Within r2SCAN with spin–orbit coupling, AlB2-type tantalum diboride (r2SCAN structure) is found to have a mean Fermi velocity of 9.96 ×10⁵ m/s.
half-Heusler MgPtSb (space group F-43m) (r2SCAN structure) was studied in r2SCAN with spin–orbit coupling + Boltzmann transport with a constant relaxation time (remark: the same calculation in r2SCAN missed its lab check on Hall coefficients for a constant mean free path), where its ordinary weak-field Hall coefficient at 295 K (negative if electron-like) equals 2.08 ×10⁻¹⁰ m³/C.
Within DD-PBE0, interstitial F in a-InGaZnO4 cooled at a rate of 3 K ps⁻¹ (Fermi level at the conduction band minimum, against ½F2) (remark: a learned potential made the glass; not checked against measurements) is found to have a standard deviation over sites of the formation energy (charge -1) of 0.21 eV.
a free-standing (-111) film of 8 cation layers cut from monoclinic (P21/c) HfO2 (in-plane lattice relaxed, with areas as cut, bare) was studied in LDA on r2SCAN+rVV10 geometries (remark: not checked against measurements), where its surface energy (mean of both faces) equals 1.3 J/m², its energy relative to the bulk monoclinic (P21/c) phase equals 225.1 meV per cation and its magnitude of the difference between its faces' vacuum levels equals 0.00 eV.
An Os substitutional on Zr in m-zirconia (net spin 0 μB at charge -2 and 1 μB at charge -3, in a metastable form at charge -2) was studied in HSE06 (remark: a lower electronic state was found; one charge is never the lowest (negative U); such values missed their lab check), where its relaxation energy (charge -2, from the geometry of charge -3) equals 0.86 eV, its Huang Rhys factor (charge -2, from the geometry of charge -3) equals 24, its effective phonon energy (charge -2, along the -2/-3 configuration coordinate) equals 28 meV, its relaxation energy (charge -3, from the geometry of charge -2) equals 0.96 eV, its Huang Rhys factor (charge -3, from the geometry of charge -2) equals 23 and its effective phonon energy (charge -3, along the -2/-3 configuration coordinate) equals 34 meV.
Within harmonic transition-state theory on RPBE//rev-vdW-DF2, the reaction OSiO* → SiO* + O* on Ir(111) is found to have a log10 of the forward rate constant in s⁻¹ (200 °C) of 4.7, a log10 of the forward rate constant in s⁻¹ (300 °C) of 6.3, a log10 of the forward rate constant in s⁻¹ (400 °C) of 7.4 and a log10 of the backward rate constant in s⁻¹ (300 °C, per site at unit coverages) of 6.1.
An O atom (bonded to 1 In and 3 Zn at 1.92 to 2.12 Å) in amorphous multicomponent oxide with In, Ga and Zn cations in a mole ratio of 1:3:6 (defect-free, quenched sample 3) was studied in r²SCAN (remark: such values missed their lab check; a learned potential made the glass), where its quadrupole coupling C_Q of ¹⁷O equals 2.99 MHz and its field-gradient asymmetry η equals 0.41.
Within optB86b-vdW, a 3-layer stack of GaSe in AbbA CaaC AbbA stacking (sites lettered from the bottom, anions in capitals) (remark: not checked against measurements) is found to have a valence band maximum relative to the vacuum above of -5.492 eV and a conduction band minimum relative to the vacuum above of -4.253 eV.
the reactant complex for CH3C(O)OH + cyclo[NHSiH2NHSiH2] → CH3C(O)OSiH2NHSiH2NH2 in the gas phase (singlet; second reactant: a molecular model of a silazane ring of two Si; surface modeled: silicon nitride) was studied in ωB97X-D3(BJ), where its total Hirshfeld charge on the first reactant's atoms equals -0.01 e.
CH3N(CH3)CHC(CH3)(O)O on Cu(111) was studied in optB88-vdW//rev-vdW-DF2 (remark: the same calculation in rev-vdW-DF2 missed its lab check), where its formation energy (against CH4(g), NH3(g), H2O(g) and H2(g)) equals 5.47 eV.
Within r2SCAN+rVV10//rev-vdW-DF2, the decomposition of surface-bound CH2NH to surface-bound CHNH and hydrogen adatom on Ru(10-15) (remark: not checked against measurements) is found to have a reaction energy (each species adsorbed separately) of -0.52 eV.
Within HSE06 (relaxed in HSE06), interstitial H in amorphous In-Zn oxide (In:Zn = 1:2) (mean over samples) (remark: a learned potential made the glass; not checked against measurements; the RPA puts such levels lower in energy) is found to have a transition level below conduction band (+1/-1, between each charge's most stable site, counting only the hydride at -1) of -1.06 eV.
Within HSE06 on r2SCAN geometries, an H atom (neighbours In at 1.81 Å (which has 4 O), In at 1.97 Å (4 O); nearest O at 2.69 and 2.74 Å) at an O vacancy holding one H (charge -1; as H on metal; the missing O was bonded to 3 In; nearest metals In at 1.6 Å, In at 2.1 Å, Ga at 3.1 Å, In at 3.5 Å and In at 3.6 Å) in a-InGaO (In:Ga = 1:1) (remark: such values missed their lab check, which had only other elements; a learned potential made the glass; it may ionize in a larger cell; metals trap two of the electrons, and in HSE06 such forms are almost never as stable as charge +1) is found to have a quadrupole coupling C_Q of ²H of 0.066 MHz and a field-gradient asymmetry η of 0.17.
Within HSE06 (partly with r2SCAN force constants) + T-matrix and Boltzmann transport, interstitial H in cubic BAs (space group F-43m) (charge -1, no free-carrier scattering, 1e20 defects/cm³, 300 K, relaxation-time approximation) (remark: the same calculation in r2SCAN missed its lab check on dopants that give free carriers; from a small supercell, whose images affect the defect strongly) is found to have a phonon frequency (below which 50% of the heat is carried) of 3.5 THz and a phonon mean free path (below which 50% of the heat is carried) of 250 nm.
Cr on Ga's site in wurtzite GaN (space group P63mc) (charge +1, spin 1, about C3v symmetry, nucleus: Ga with 4 N at 1.94 to 1.99 Å, 3.2 Å from the atom with the most spin, mean of 3 alike) was studied in PBEsol on HSE06 geometries, where its quadrupole coupling eQVzz/h of ⁶⁹Ga equals 13.7 MHz and its net spin on the atom (in its Voronoi cell) equals 0.008 electrons.
One impact of a neutral 8 eV He atom on bare W(100) (incident along the normal, on a line that passes 0.19 Å from W 1.5 Å below the top and 0.21 Å from W 4.7 Å below the top, slab at 0 K, depths below the host's highest atom, negative above it) was studied in r2SCAN molecular dynamics (remark: one trajectory, not a mean), where its kinetic energy of the projectile (at 22.7 fs) equals 2.43 eV, its kinetic energy of the projectile (at 27.7 fs) equals 4.64 eV, its kinetic energy of the projectile (at 31.8 fs) equals 5.90 eV, its kinetic energy of the projectile (at 35.5 fs) equals 6.86 eV, its kinetic energy of the projectile (at 42.5 fs) equals 7.31 eV and its kinetic energy of the projectile (at 46 fs) equals 7.35 eV.